Calculated properties

| crystal | symmetry | case | method | remark | result |
|---|---|---|---|---|---|
| Zr5Al3C(0001) (P6_3/mcm)/Ag2BaSnS4(010) (I222) interface, fit 2 | - | - | r²SCAN+rVV10 with HSE06 band edges | this method failed a lab check: a barrier's change between two metals on one substrate | barrier height ΦBn 0.704 eV; barrier height ΦBp 0.617 eV |
| CsCl-type TiBe | - | - | DFT-r2SCAN | - | magnetic moment per atom 0.00 μB per atom |
| Pm-3m ScAl3(110) on F-43m LiAlGe(110) | - | - | r²SCAN+rVV10 | - | shortest film–substrate distance 2.50 Å; interfacial dipole shift -0.0998 eV |
| MnTiO3(0001) (R-3)/ZnTiO3(0001) (R-3) heterojunction | - | - | r²SCAN+rVV10 with HSE06 band edges | - | valence-band offset (MnTiO3 minus ZnTiO3) 1.65 eV; conduction-band offset (MnTiO3 minus ZnTiO3) 0.242 eV |
| Pt(111) (Fm-3m) on top of LuRh2(111) (Fd-3m) | - | - | r²SCAN+rVV10 | - | separation work 5.56 J/m2; shortest film–substrate distance 2.61 Å; CPD 1.88 eV |
| P-6m2 MoP(10-10) on Pn-3m Ag2O(100), fit 3 | - | - | r²SCAN+rVV10 with HSE06 band edges | this method failed a lab check: a barrier's change between two metals on one substrate | barrier height ΦBn 0.166 eV; barrier height ΦBp 0.864 eV |
| Cu(111) (Fm-3m) on top of Mg3Sb2(0001) (P-3m1) | - | - | r²SCAN+rVV10 | - | shortest film–substrate distance 2.56 Å; interfacial dipole shift 2.11 eV |
| FeB2 | Pnma | - | DFT-r2SCAN | - | shear modulus of elasticity 255 GPa; elastic modulus (E) 608 GPa |
| CaZn2 | Imma | partner: Al(111), face: (1 0 0) | a learned potential, on a structure that it relaxed and DFT didn't | - | work of adhesion to Al(111) from a machine-learning potential (structure relaxed with the potential, not with DFT) 1.88 J/m2; MLIP wetting ratio with Al(111) (MLIP-relaxed structure, no DFT relaxation) 0.88; γ_int with Al(111) (MLIP energy and relaxation, not DFT-relaxed) 0.23 J/m2 |
| NiSb(10-11) (P6_3/mmc)/ZnSe(100) (F-43m) interface | - | - | r²SCAN+rVV10 with HSE06 band edges | this method failed a lab check: a barrier's change between two metals on one substrate | barrier height ΦBn 1.25 eV; barrier height ΦBp 1.09 eV |
| Fm-3m YH2(110) on P42/mnm TiO2(110) | - | - | r²SCAN+rVV10 with HSE06 band edges | this method failed a lab check: a barrier's change between two metals on one substrate | barrier height ΦBn 0.358 eV; barrier height ΦBp 3.02 eV |
| CrB(021) (Cmcm) on top of Bi2Te2S(0001) (R-3m), fit 2 | - | - | r²SCAN+rVV10 | this method failed a lab check: work of separation | separation work 2.14 J/m2 |
| Pt(111) (Fm-3m) on top of PdSb2(100) (Pa-3), fit 3 | - | - | r²SCAN+rVV10 | - | separation work 2.32 J/m2; shortest film–substrate distance 2.52 Å; CPD 1.07 eV |
| R-3m Y2C(0001) on Pm-3m Ni3Si(111) | - | - | r²SCAN+rVV10 | - | separation work 3.42 J/m2; shortest film–substrate distance 2.68 Å; CPD -1.26 eV |
| Na3OCl(100) (Pm-3m)/Ge(100) (Fd-3m) heterojunction | - | - | r²SCAN+rVV10 with HSE06 band edges | - | valence-band offset (Na3OCl minus Ge) -2.97 eV; conduction-band offset (Na3OCl minus Ge) 0.0164 eV |
| 1L SnSe2/Au(111) interface | - | - | r²SCAN+rVV10 | - | unrelaxed work of adhesion 0.725 J/m2; interlayer distance 2.55 Å; work function Φ of the contact 5.28 eV; shift of the vacuum level caused by the 2D overlayer -0.218 eV |
| monolayer MoTe2 on Sc(10-10) | - | - | r²SCAN+rVV10 | - | unrelaxed work of adhesion 1.64 J/m2; interlayer distance 2.19 Å; work function Φ of the contact 3.70 eV; shift of the vacuum level caused by the 2D overlayer 0.632 eV |
| Th2Si | I4/mcm | - | DFT-r2SCAN | - | V/N 27.3 Å³ per atom |
| Ti(0001) (P6_3/mmc) on top of Ni2Si(001) (Pnma), fit 2 | - | - | r²SCAN+rVV10 | - | separation work 4.85 J/m2; shortest film–substrate distance 2.32 Å; CPD -0.00582 eV |
| Fd-3m YIr2(110) on Pnma Sb2S3(101), fit 2 | - | - | r²SCAN+rVV10 | - | shortest film–substrate distance 2.21 Å; interfacial dipole shift -0.638 eV |
| Li2Te(111) (Fm-3m) on top of MoSe2(0001) (P6_3/mmc) | - | - | r²SCAN+rVV10 | - | separation work 0.312 J/m2; shortest film–substrate distance 2.80 Å; interfacial dipole shift -0.331 eV |
| Mo5Si3(101) (I4/mcm) on top of BiVO4(010) (Pbcn) | - | - | r²SCAN+rVV10 | this method failed a lab check: work of separation | separation work 1.75 J/m2 |
| K0.5Ag0.5NbO3/SrTiO3 on KTa0.5Sb0.5O3(001) | - | - | a dielectric-dependent hybrid with spin–orbit coupling | - | valence-band offset (K0.5Ag0.5NbO3 minus SrTiO3) 0.122 eV; calculated band gap Eg of K0.5Ag0.5NbO3 2.71 eV; calculated band gap Eg of SrTiO3 3.38 eV |
| monolayer MoSi2N4 on ZrC(100) | - | - | r²SCAN+rVV10 | - | unrelaxed work of adhesion 0.400 J/m2; interlayer distance 3.33 Å; work function Φ of the contact 4.00 eV; shift of the vacuum level caused by the 2D overlayer -0.351 eV |
| NbSi2/ZnTe(001) | - | - | DFT-r2SCAN | - | interface energy 1.37 J/m2 |
| AgSbF6(110) (Ia-3) on top of YPtSb(110) (F-43m) | - | - | r²SCAN+rVV10 | - | separation work 2.11 J/m2; shortest film–substrate distance 2.14 Å; interfacial dipole shift 2.46 eV |
| Cmcm DyCl3(001) on Cmcm MgTi2O5(023) | - | - | r²SCAN+rVV10 with HSE06 band edges | 4f levels left out | valence-band offset (DyCl3 minus MgTi2O5) 0.717 eV; conduction-band offset (DyCl3 minus MgTi2O5) 1.05 eV |
| WC(10-10) (P-6m2)/Ge2As2Te5(0001) (P-3m1) interface | - | - | r²SCAN+rVV10 with HSE06 band edges | this method failed a lab check: a barrier's change between two metals on one substrate | barrier height ΦBn 0.133 eV; barrier height ΦBp 0.318 eV |
| Pd7Au3 | C2/m | - | DFT-r2SCAN | - | E_f -0.06 eV/atom |
| Gd3GaO6(110) (Cmc2_1) on top of MgF2(101) (P4_2/mnm) | - | - | r²SCAN+rVV10 | - | separation work 0.730 J/m2; shortest film–substrate distance 2.06 Å; interfacial dipole shift -0.831 eV |
| LaSF(101) (P4/nmm) on top of CuInSe2(110) (I-42d), fit 3 | - | - | r²SCAN+rVV10 | - | separation work 0.617 J/m2; shortest film–substrate distance 2.28 Å; interfacial dipole shift -0.449 eV |
| monolayer HfS2 on Td-MoTe2 | - | - | r²SCAN+rVV10 with HSE06 band edges | this method failed a lab check: a barrier's change between two contacts, against spectra | barrier height ΦBn 0.264 eV; barrier height ΦBp 1.79 eV |